Calculated properties

Formula & Symmetry & System & Functional & Result \\
\hline
tetragonal Ti-Co compound Ti$_{5}$Co$_{11}$ & P4mm, No. 99 & - & PBEsol & lattice parameter a 3.625 Å; c-axis lattice parameter 14.01 Å; density ρ 8.008 g cm⁻³; mean NN distance 2.451 Å \\
hexagonal W-Pb compound WPb$_{2}$ & P6$_{2}$22, No. 180 & -1% isotropic strain within the (0001) plane & PBEsol & lattice parameter a 5.405 Å; c-axis lattice parameter 7.618 Å; density ρ 15.46 g cm⁻³; mean NN distance 2.970 Å; shortest bond length from Pb to its first coordination sphere 2.970 Å; maximum distance from Pb to its first-shell neighbors 3.760 Å \\
monoclinic SnSi$_{2}$O$_{6}$ & C2, No. 5 & -1.6% isotropic strain within the (001) plane & PBE & lattice parameter a 9.206 Å; unit cell dimension b 4.881 Å; c-axis lattice parameter 5.803 Å; density ρ 3.450 g cm⁻³; mean NN distance 1.676 Å; shortest bond length from O to its first coordination sphere 1.637 Å \\
orthorhombic Fe-Co-Ni compound Fe$_{5}$Co$_{3}$Ni$_{2}$ & Cmmm, No. 65 & -1% isotropic strain within the (001) plane & PBEsol & lattice parameter a 3.528 Å; unit cell dimension b 17.70 Å; c-axis lattice parameter 3.441 Å; density ρ 8.864 g cm⁻³; mean NN distance 2.462 Å; shortest bond length from Co to its first coordination sphere 2.460 Å \\
Co2GaAl & P4/mmm & +2% uniaxial strain along [110] & PBEsol & lattice parameter a 2.863 Å; c-axis lattice parameter 5.591 Å; density ρ 7.775 g cm⁻³; mean NN distance 2.442 Å; shortest bond length from Ga to its first coordination sphere 2.440 Å; maximum distance from Ga to its first-shell neighbors 2.474 Å \\
orthorhombic Sn4Co2Sm & No. 63 & - & PBE & lattice parameter a 16.10 Å; unit cell dimension b 6.201 Å; c-axis lattice parameter 5.819 Å \\
monoclinic yttrium scandium indium nitride (YSc$_{2}$InN$_{4}$) & P2/m, No. 10 & - & PBEsol & lattice parameter a 5.613 Å; unit cell dimension b 3.270 Å; c-axis lattice parameter 5.681 Å; density ρ 5.921 g cm⁻³; mean NN distance 2.270 Å; lattice angle β of the conventional cell 109.9 degrees \\
In5BN6 & P31m & - & LDA & lattice parameter a 5.777 Å; c-axis lattice parameter 5.374 Å; density ρ 7.152 g cm⁻³; mean NN distance 1.888 Å \\
Fe5GaC2 & I4/mcm & - & PBE & lattice parameter a 5.630 Å; c-axis lattice parameter 10.04 Å \\
GeSi2O6 & C222 & -1.5% uniaxial strain along [001] & LDA & lattice parameter a 5.139 Å; unit cell dimension b 9.055 Å; c-axis lattice parameter 5.562 Å; density ρ 2.885 g cm⁻³; mean NN distance 1.620 Å; shortest bond length from O to its first coordination sphere 1.605 Å \\
RuHfPb$_2$O$_6$ & P4/mmm & at 5 GPa & PBE & lattice parameter a 4.030 Å; c-axis lattice parameter 8.083 Å; density ρ 9.992 g cm⁻³; mean NN distance 2.163 Å; avg. NN distance at the Ru site (6 neighbors) 2.002 Å \\
tetragonal SbOCl$_{3}$ & P4$_{2}$/mnm, No. 136 & at p = 1.5 GPa & r²SCAN+D3(BJ) & lattice parameter a 10.60 Å; c-axis lattice parameter 3.776 Å; density ρ 3.824 g cm⁻³; mean NN distance 2.199 Å; avg. NN distance at the Sb site (2 neighbors) 1.918 Å \\